Within rev-vdW-DF2, the bond-breaking step MoO2F2* → MoO2F* + fluorine adatom on molybdenum (110) with a preadsorbed C2H5 density of 3.6 nm⁻² (in-plane cell area 1.12 nm²) is found to have a length of the breaking Mo-F bond in the transition state of 2.52 Å, a magnitude of the TS imaginary frequency with the slab atoms held fixed of 158 1/cm, a q_ads(TS), net Bader charge of -2.25 e and a ΔZPE‡ (forward) of -0.03 eV.
An In atom (bonded to 6 O at 2.16 to 2.31 Å) in In-Ga-O in the amorphous phase (In:Ga at. ratio 2:1) (pristine structure from quench run 8) was studied in HSE06 on r²SCAN geometries (remark: such values missed their lab check, which had only other elements; a learned potential made the glass), where its ¹¹⁵In C_Q equals 227 MHz.
Within RPBE, an isolated Ga adatom on Pt(111) (remark: the same calculation in r2SCAN+rVV10 missed its lab check on barriers) is found to have a lowest-barrier direction's hop activation energy of 0.134 eV.
Within harmonic transition-state theory on rev-vdW-DF2, the reaction NH* → H* + N* on Al/Co-terminated CoAl(110) precovered with 6.6 AlCl per nm² (in-plane cell area 0.91 nm²) (remark: this method missed its lab check on clean surfaces' barriers; the barrier may be too high, as the path starts above the reactants' lowest state; the layer rearranges into a higher form than its reference, and a lower one may exist) is found to have a log10(k1/s⁻¹), forward step, T = 200 °C of -4.0, a log10(k1/s⁻¹), forward step, T = 300 °C of -0.9, a log10(k1/s⁻¹), forward step, T = 400 °C of 1.2 and a log10 kb (s⁻¹ per site, unit coverages) at 300 °C of -2.0.
Within r²SCAN on HSE06 geometries, zirconium-site technetium (TcZr) in monoclinic ZrO2 (charge +2, spin 1/2, about C1 symmetry, nucleus: Zr with 7 O at 2.04 to 2.27 Å, 3.44 Å from the atom with the most spin) is found to have an integrated spin magnetization in the atom's Voronoi volume of 0.006 electrons.
Within DFT-HSE06, the boron-oxygen pair (BSi–ON) in beta-Si3N4 (space group P63/m, no. 176) (nitrogen site having 3 silicon neighbours, mean distance 1.73 Å, excess of spin-up over spin-down worth 0 μB at charge 0 and 1 μB at charge -1) (remark: one charge is never the lowest (negative U); such energies were too low in their lab check) is found to have a vertical excitation energy from the defect level to the CBM, initial charge state -1 of 1.58 eV and a vertical photoluminescence energy for hole capture at charge -1 of 4.19 eV.
water attack facilitated by H3PO4(aq) on the SiN_x model cluster Si(NH2)(OH)2-NH2 with rupture of the Si–N bond (associative pathway, 3 additional explicit waters, etchant concentration 1 mol/L) was studied in ωB97M-V/C-PCM//B3LYP-D4 (remark: this method missed its lab check; the change with temperature is unreliable; ωB97M-V's Si-N barriers are far below those from measured etch rates), where its log₁₀(k_TST/s⁻¹) per bond (160 °C, [etchant] = 1 M) equals 9.2.
Within DFT-r2SCAN, Ni at the fcc Cu Σ13(431)[-111] STGB (Cu-site substitution, solute areal density 1.02 nm⁻²) (remark: the solute's site lies off the boundary plane) is found to have a nearest-neighbor Ni-Cu distance (shortest) of 2.42 Å, a q_Bader(Ni solute) of -0.09 e and an expansion normal to the boundary relative to the clean boundary of -0.02 Å.